Calculated properties

inverse Heusler AlCoFe2
functional: r2SCAN, for the best-conducting or the mean polarisation
remark: above a zero of ε1 at 1.24 eV that is too damped to count
first plasmon energy E_p (best-conducting or mean polarisation): 17.04 eV

MgZr3N (space group Pm-3m)
functional: r2SCAN, for the best-conducting or the mean polarisation
remark: above a zero of ε1 at 0.58 eV that is too damped to count
first plasmon energy E_p (best-conducting or mean polarisation): 13.16 eV

TaY6O12 (space group R-3)
functional: r2SCAN+rVV10, for the best-conducting or the mean polarisation
first plasmon energy E_p (best-conducting or mean polarisation): 1.03 eV

Sn2Te3 (space group R-3m)
functional: r2SCAN+rVV10, for the best-conducting or the mean polarisation
remark: above a zero of ε1 at 1.11 eV that is too damped to count
first plasmon energy E_p (best-conducting or mean polarisation): 15.64 eV

Sn4SbTe3 (space group I4/mmm)
functional: r2SCAN, for the best-conducting or the mean polarisation
remark: above a zero of ε1 at 0.86 eV that is too damped to count
first plasmon energy E_p (best-conducting or mean polarisation): 14.77 eV

Ir3Mg13 (space group R-3c)
functional: r2SCAN, for the best-conducting or the mean polarisation
first plasmon energy E_p (best-conducting or mean polarisation): 13.02 eV

AlInPd2 (space group P4/mmm), wavelength: 555, thickness: 200
functional: PBEsol, for the best-conducting or the mean polarisation
remark: above a zero of ε1 at 2.25 eV that is too damped to count
first plasmon energy E_p (best-conducting or mean polarisation): 13.89 eV

Ta2Si (space group I4/mcm)
functional: r2SCAN, for the best-conducting or the mean polarisation
remark: above a zero of ε1 at 1.58 eV that is too damped to count
first plasmon energy E_p (best-conducting or mean polarisation): 21.60 eV

GaNb6C4 (space group P63/mmc)
functional: r2SCAN, for the best-conducting or the mean polarisation
remark: above a zero of ε1 at 0.75 eV that is too damped to count
first plasmon energy E_p (best-conducting or mean polarisation): 21.87 eV

Co5NbTi4 (space group P4/mmm)
functional: r2SCAN, for the best-conducting or the mean polarisation
remark: above a zero of ε1 at 1.09 eV that is too damped to count
first plasmon energy E_p (best-conducting or mean polarisation): 15.99 eV

Ta2NbMoTe8 (space group Imm2)
functional: r2SCAN, for the best-conducting or the mean polarisation
remark: above a zero of ε1 at 0.76 eV that is too damped to count
first plasmon energy E_p (best-conducting or mean polarisation): 18.97 eV

Ga5Zn3Ba4 (space group P-6m2)
functional: r2SCAN, for the best-conducting or the mean polarisation
remark: above a zero of ε1 at 2.89 eV that is too damped to count
first plasmon energy E_p (best-conducting or mean polarisation): 9.86 eV